First-principles data

magnesium cadmium zinc selenide (MgCd3Zn2Se6) (space group No. 1)
functional: DFT-PBEsol
transverse wave speed cT in a polycrystalline solid: 1.899 km/s
ΘD (elastic): 215.2 K
mh* (harmonic average over directions): 0.222 m₀

sodium tantalum oxide (Na7TaO6) (space group No. 146)
functional: DFT-r2SCAN
εs: 11

intermetallic TiTa7 (space group No. 123)
functional: DFT-PBEsol
remark: without LO-TO splitting
top zone-centre optical mode: 211 cm-1

BeZn4S4Te (space group R3m)
functional: PET-MAD-S 1.6 (machine-learned potential)
remark: without LO-TO splitting
top zone-centre optical mode: 610 cm-1